First-principles data

formula	space group	experiment	theory	result
LaMnF7	P21/c	-	r2SCAN+U shifted to the HSE06 gap	RI (long-wavelength limit) 1.60; optical dielectric constant 2.55; refractive index at 589 nm 1.62; long-wavelength Δn 0.017; Δn at 589 nm 0.018; Abbe number 39
monoclinic MoP4O12	C2/c, #15	-	r2SCAN+U shifted to the HSE06 gap	RI (long-wavelength limit) 1.76; optical dielectric constant 3.08; refractive index at 589 nm 1.83; long-wavelength Δn 0.146; Δn at 589 nm 0.257; photon energy at which the direct absorption coefficient reaches 1 μm⁻¹ 2.58 eV
trigonal PbCrAsO6	P312, #149	-	r2SCAN+U shifted to the HSE06 gap	RI (long-wavelength limit) 2.84; optical dielectric constant 8.07; refractive index at 589 nm 1.98; long-wavelength Δn 0.318; Δn at 589 nm 0.514; photon energy at which the direct absorption coefficient reaches 1 μm⁻¹ 1.03 eV
MgAl2O4	P3m1	MgAl2O4 (Fd-3m): electronic permittivity 3 (from n squared); MgAl2O4 (spinel, Fd-3m): refractive index 1.723 (at 589 nm, synthetic)	r2SCAN shifted to the HSE06 gap	RI (long-wavelength limit) 1.67; optical dielectric constant 2.79; refractive index at 589 nm 1.68; long-wavelength Δn 0.000; Δn at 589 nm 0.000; Abbe number 78
orthorhombic TlEuI3	Cmcm, #63	-	r2SCAN+rVV10 shifted to the HSE06 gap	RI (long-wavelength limit) 2.02; optical dielectric constant 4.09; refractive index at 589 nm 2.09; long-wavelength Δn 0.052; Δn at 589 nm 0.068; Abbe number 18
rhombohedral CsRb2Np3O12	R-3m, #166	-	r2SCAN shifted to the HSE06 gap+SOC	RI (long-wavelength limit) 2.03; optical dielectric constant 4.14; refractive index at 589 nm 2.17; long-wavelength Δn 0.135; Δn at 589 nm 0.258; photon energy at which the direct absorption coefficient reaches 1 μm⁻¹ 2.62 eV
SmDyS2I2	Pmm2	-	r2SCAN+rVV10 shifted to the HSE06 gap	RI (long-wavelength limit) 2.18; optical dielectric constant 4.75; refractive index at 589 nm 2.29; long-wavelength Δn 0.098; Δn at 589 nm 0.124; Abbe number 14
rhombohedral Li2SeI6	R-3, #148	-	r2SCAN+rVV10 shifted to the HSE06 gap	RI (long-wavelength limit) 2.87; optical dielectric constant 8.22; refractive index at 589 nm 3.68; long-wavelength Δn 0.024; Δn at 589 nm 0.095; photon energy at which the direct absorption coefficient reaches 1 μm⁻¹ 2.32 eV